- ordered Sc₀.₅In₀.₅N (space group P3m1): DFT (PBE) energy of formation -0.77 eV/atom
- GeO₂ (space group C222₁): SevenNet-0 (machine-learned potential) energy of formation -1.64 eV/atom; vs expt.: GeO2 (phase not stated): formation enthalpy = -538 kJ/mol (298 K)
- V₄NbN₅ (space group R-3m): DFT (PBE) (remark: doubtful: it includes the strain energy of another functional's geometry) energy of formation -0.94 eV/atom
- LaScO3 (space group I4/mcm): DFT (PBE) (remark: doubtful: it includes the strain energy of another functional's geometry) energy of formation -3.57 eV/atom
- Pr₃AlC (space group Pm-3m): r2SCAN meta-GGA (remark: doubtful: the cells may be in different spin or electronic states, so their differences needn't come from the stated change) energy of formation -0.34 eV/atom
- ordered Hf₀.₂₅Zr₀.₇₅S₂ (space group P-4m2): DFT (PBEsol) energy of formation -1.39 eV/atom
- CoPtNi2 (space group C2/m): optB86b-vdW (remark: doubtful: it includes the strain energy of another functional's geometry) energy of formation -0.02 eV/atom
- V3Co3C (space group Fd-3m): DFT (PBE) energy of formation -0.25 eV/atom